First-principles data

crystal & symmetry & case & functional & remark & result \\
\hline
adsorbate-free Rh(111) & - & band of the in-plane vibration of H bonded to three Rh (mixed with the up-and-down vibration of H bonded to three Rh; the higher in wavenumber of 2 such; one mode per cell) at the reacting site after the step SiH2Cl* → SiH2* + Cl* (earlier: SiH2Cl2 dissociates at its bond to Cl), simulation cell of 1.0 nm² & rev-vdW-DF2 & such values missed their lab check in r2SCAN+rVV10; the product may have lower forms & harmonic frequency 698 cm-1 \\
α-cristobalite SiO2(101) surface with 4.9 single silanol groups per nm² & - & band of the Ru-N stretch of NH2 bonded to N and Ru (mixed with the skeletal bend at NH bonded to N and Ru; one mode per cell) at the reacting site after the step O-Ru(EtCp)* + N2H4 → O-Ru(NHNH2)* + EtCpH (earlier: Ru(EtCp)(dmpd) binds at O-H and loses dmpd as Hdmpd; dmpd = 2,4-dimethylpentadienyl), simulation cell of 1.6 nm² & DFT (PBEsol) & such values missed their lab check in r2SCAN+rVV10; the product may have lower forms; less sure, as it couples to atoms that were held & harmonic frequency 459 cm-1 \\
orthorhombic hafnium(IV) oxide (HfO2) & Pca2_1, no. 29 & Si–Al defect pair (Si(Hf)–Al(Hf)), charge -1, C1 symmetry, local vibrational mode: the highest of 3, mainly a stretch of O-Si & HSE06 at r2SCAN's lattice & its lab check passed, but had no case like this & harmonic vibrational frequency 923 cm-1 \\
adsorbate-free Ru(0001) & - & band of the bend of SiH bonded to three Ru (2 modes per cell) at the reacting site before the step SiH2* → SiH* + H* (earlier: SiH4 dissociates at its bond to H, then the fragment gives H to the face), simulation cell of 1.0 nm² & DFT (PBEsol) & such values missed their lab check in r2SCAN+rVV10; one H had left the Si atom beforehand, which the equation doesn't show & harmonic band position averaged over modes with intensities as weights 483 cm-1 \\
hydroxylated (0001) surface of α-Al2O3 at a bridging OH coverage of 15.3 nm⁻² & - & band of the O-H stretch of hydrogen-bonded OH bonded to two Al (the higher in wavenumber of 2 such; one mode per cell) at the reacting site before the step O-SiMe3* + TiCl4 → O-TiCl3* + SiMe3Cl (earlier: SiMe3(NMe2) binds at O-H and loses NMe2 as HNMe2), simulation cell of 1.4 nm² & r2SCAN+rVV10 & such values missed their lab check in r2SCAN+rVV10 & harmonic frequency 3861 cm-1; harmonic frequency with H replaced by D 2809 cm-1 \\
ZrSiO4 & I41/amd & Al on Si's site next to interstitial H, charge 0, C1 symmetry, local vibrational mode: the 3rd highest of 4, a bend or wag of H across its bond to O, in a phonon gap & r2SCAN meta-GGA & its lab check passed, but had no case like this & harmonic vibrational frequency 776 cm-1; harmonic LVM frequency with one ¹⁶O located 0.98 Å from the defect H replaced by ¹⁸O 772 cm-1 \\
amorphous InGaZnO4 with 6.9 OH per nm² & - & band of the In-O stretch of OH bonded to In and Zn (mixed with the Al-O stretch of O bonded to Al, Ga and In; Ga-O stretch of O bonded to Al, Ga and In; 2 modes per cell) at the reacting site after the step O-H* + O-AlMe2* → (O)2AlMe* + CH4 (earlier: AlMe3 monomer binds at O-H and loses Me as CH4), 1.2 nm² cell & DFT (PBEsol) & such values missed their lab check in r2SCAN+rVV10; one small patch, and a learned potential made the glass; another conformer than in r2SCAN+rVV10; the product may have lower forms & harmonic band position averaged over modes with intensities as weights 466 cm-1 \\
bare silicon (001) surface with a 2×1 reconstruction & - & band of the Ge-H stretch of GeH bonded to Ge and two Si (one mode per cell) at the reacting site after the step Ge2H6(g) → Ge2H5* + H* (at the two atoms of one dimer (bare Ge and bare Ge)), simulation cell of 2.4 nm² & rev-vdW-DF2 & the product may have lower forms & harmonic frequency 1968 cm-1 \\
4H-carborundum & - & N–As defect pair (N(i)–As(Si)), 4H polytype, charge 0, C1 symmetry, local vibrational mode: the highest of 2, an asymmetric C-N-Si stretch & PBEsol at r2SCAN's lattice & - & harmonic vibrational frequency 1308 cm-1 \\
monoclinic zirconium(IV) oxide & P2_1/c, no. 14 & N–Hf defect pair (N(O)–Hf(Zr)), charge +4, at a 3-fold site of O, C1 symmetry, local vibrational mode: the 2nd highest of 2, an asymmetric O-N-O stretch & RPBE at r2SCAN's lattice & its lab check passed, but had no case like this & harmonic vibrational frequency 909 cm-1 \\
zinc-blende indium monophosphide & F-43m, no. 216 & vacancy–N defect pair (Vac(P)–N(P)), charge +1, C1 symmetry, local vibrational mode: the 3rd highest of 3 & RPBE at r2SCAN's lattice & the structure may be metastable in r2SCAN & harmonic wavenumber for a supercell of 64 lattice sites with single-k-point sampling 390 cm-1 \\
tetragonal hafnium(IV) silicate (HfSiO4) & I4_1/amd, no. 141 & vacancy–P defect pair (Vac(O)–P(Si)), charge -3, C1 symmetry, local vibrational mode: the only one, mainly a stretch of O-P, in a phonon gap & RPBE at r2SCAN's lattice & its lab check passed, but had no case like this; may lie within the host's longitudinal optical band & harmonic vibrational frequency 695 cm-1 \\
hexagonal germanium(IV) oxide & - & P–Hf defect pair (P(Ge)–Hf(Ge)), charge +1, C1 symmetry, local vibrational mode: the highest of 9, mainly a stretch of O-P & HSE06 at r2SCAN's lattice & its lab check passed, but had no case like this & harmonic vibrational frequency 1147 cm-1 \\
β-Si3N4(0001) with 6.0 NH2 and 6.0 NH per nm² & - & band of the free N-H stretch of hydrogen-bonded NH2 bonded to Hf and Si (one mode per cell) at the reacting site before the step N-HfCl2(NH2)* + NH3 → N-HfCl(NH2)2* + HCl (earlier: HfCl4 binds at N-H and loses Cl as HCl, then NH3 replaces the grafted group's Cl with NH2, releasing HCl), 1.5 nm² cell & DFT (PBEsol) & such values missed their lab check in r2SCAN+rVV10 & harmonic frequency 3347 cm-1 \\
hafnium zirconate (HfZrO4) & Pc, no. 7 & Y–N defect pair (Y(Zr)–N(O)), polar orthorhombic phase, Hf and Zr in alternate (001) planes, charge 0, at a 3-fold site of O, C1 symmetry, local vibrational mode: the only one & HSE06 at r2SCAN's lattice & its lab check passed, but had no case like this; may lie within the host's longitudinal optical band & harmonic vibrational frequency 868 cm-1 \\
BN & F-43m & C on N's site next to a vacancy of N, charge +2, Cs symmetry, local vibrational mode: the only one, mainly a stretch of B-C & RPBE at r2SCAN's lattice & may lie within the host's longitudinal optical band & harmonic vibrational frequency 1381 cm-1 \\